First-principles data

a (0001)-oriented ZrPtGa surface (P-62c) (Pt termination above 3 Ga) was studied in r2SCAN, where its work function equals 4.47 eV.
Within r2SCAN+rVV10, a (10-1)-oriented La<sub>4</sub>PTe<sub>2</sub>S surface (P2/m) (La termination above TeS) is found to have a work function of 2.46 eV.
Within r2SCAN, a (001)-oriented SrIrO<sub>4</sub> surface (Pbcm) (O termination above IrO) is found to have a work function of 6.85 eV.
Within r2SCAN, the (10-11) surface of YNi3Al9 (R32) (ending in Al over Ni) is found to have a work function of 4.63 eV.
a (001)-oriented LaRu<sub>2</sub>P<sub>2</sub> surface (I4/mmm) (La termination above P) was studied in r2SCAN, where its work function equals 2.72 eV.
a (001)-oriented LaZn<sub>2</sub>GaAl surface (Imm2) (La termination above Ga) was studied in r2SCAN, where its work function equals 2.33 eV.
Within r2SCAN, a (100)-oriented Mg<sub>2</sub>RhPt surface (Fm-3m) (half a plane of RhPt termination above 2 Mg) is found to have a work function of 4.10 eV.
a (001)-oriented MnNi<sub>5</sub> surface (Cmmm) (3 Ni termination above MnNi<sub>2</sub>) was studied in r2SCAN, where its work function equals 4.65 eV.
The (001) surface of RuAl2 (Fddd) (ending in RuAl2 over RuAl2) was studied in r2SCAN, where its work function equals 4.56 eV.
a (0001)-oriented Mn<sub>2</sub>GeC surface (P6<sub>3</sub>/mmc) (Mn termination above C) was studied in r2SCAN, where its work function equals 4.20 eV.
a (0001)-oriented La<sub>3</sub>HfBi<sub>5</sub> surface (P6<sub>3</sub>/mcm) (HfBi<sub>2</sub> termination above La<sub>3</sub>Bi<sub>3</sub>) was studied in r2SCAN+rVV10, where its work function equals 3.83 eV.
a (100)-oriented V<sub>2</sub>CrGe surface (P4<sub>2</sub>/mmc) (half a plane of V termination above Cr<sub>2</sub>Ge) was studied in r2SCAN, where its work function equals 3.92 eV.
a (100)-oriented Ti<sub>2</sub>VIr surface (Ama2) (half a plane of Ti termination above TiVIr) was studied in r2SCAN, where its work function equals 3.79 eV.
Within r2SCAN, a (110)-oriented Mg<sub>2</sub>NiRh<sub>5</sub>B<sub>2</sub> surface (P4/mbm) (2 Ni termination above MgRh<sub>2</sub>) is found to have a work function of 4.30 eV.
a (110)-oriented Nb<sub>3</sub>Bi surface (Pm-3n) (Bi termination above Nb) was studied in r2SCAN, where its work function equals 4.25 eV.
a (010)-oriented CaLa<sub>3</sub>O<sub>4</sub>Se<sub>3</sub> surface (Amm2) (CaLa<sub>3</sub>O<sub>4</sub>Se<sub>3</sub> termination above CaLa<sub>3</sub>O<sub>4</sub>Se<sub>3</sub>) was studied in r2SCAN, where its work function equals 3.27 eV.